DFT results

## α-cristobalite SiO2(101) with 4.9 single silanols per nm², reaction Si-O-H* + LaCp3 → Si-O-La(C5H5)2* + CpH (next cycle's ligand exchange; following O-H* + SiCl4 → O-SiCl3* + HCl and then O-SiCl3* + H2O → O-SiCl2(OH)* + HCl and then O-SiCl2(OH)* + H2O → O-SiCl(OH)2* + HCl and then O-SiCl(OH)2* + H2O → O-Si(OH)3* + HCl; the grafted Si is bonded to one O of the surface), 1.63 nm² cell
r2SCAN+rVV10 results
length of the new La-O bond in the product: 2.18 Å